formula; space group; case; functional; result; experimental value
alpha-quartz SiO2; P3121, no. 152; -; DFT-PBEsol; "density 2.592 g/cm³; mean distance to the nearest neighbour 1.619 Å; lattice constant a 4.950 Å; lattice constant c 5.442 Å; shortest distance from Si to another atom 1.619 Å"; density = 2.655 g/cm³ (low quartz, 295 K, crystallographic), a = 4.91, c = 5.371 Å (α-quartz, polycrystal, natural mineral in ore, XRD Rietveld refinement)
AlInSc3N5; Imm2, no. 44; biaxial ε_∥ = -0.75%, (001) plane; DFT-PBE; "energy relative to the unstrained cell 1.870 meV/atom; mean in-plane stress, positive in tension -3.364 GPa"; -